With rigid-ion Morse (force field), we obtain for BaO₆SrZr₂ (space group Fm3̄m) an elastic Debye temperature of 573.6 K.

Calculations on AsS₂SeTl₃ (space group Cm) with PET-OMAD-S (machine-learned potential) yield an elastic Debye temperature of 127.5 K.

Calculations on K₄SSe (space group P4/mmm) with DFT-PBE yield an elastic Debye temperature of 210.8 K.

Calculations on RbAgIn2Br8 (space group P-1) with PET-OMat-S+D3(BJ) (machine-learned potential) yield an elastic Debye temperature of 144.2 K.

Calculations on O₈SnTi₃ (space group C222) with MACE-MPA-0 (machine-learned potential) yield an elastic Debye temperature of 499.5 K.

With PET-OMAD-S+D3(BJ) (machine-learned potential), we obtain for Ga₂InN₅Sc₂ (space group Cm) an elastic Debye temperature of 627.1 K.

With DFT-PBEsol, we obtain for TiSiN2O (space group Cc) an elastic Debye temperature of 546.6 K.

Calculations on GeO₈SiSn₂ (space group Imm2) with MACE-MPA-0 (machine-learned potential) yield an elastic Debye temperature of 595.4 K.

Calculations on Be₂CsF₈Na₂Rb (space group P3) with PET-MAD-S 1.6 (machine-learned potential) yield an elastic Debye temperature of 234.3 K.

Calculations on AlIn3Sb2As2 (space group Cmm2) with DFT-PBE (remark: doubtful) yield an elastic Debye temperature of 224.1 K.

Calculations on Ag₃Cl₂F (space group I4/mmm) with DFT-PBE yield an elastic Debye temperature of 136.0 K.

Calculations on TiZr2SiO8 (space group C2/m) with MACE-MPA-0 (machine-learned potential) yield an elastic Debye temperature of 695.0 K.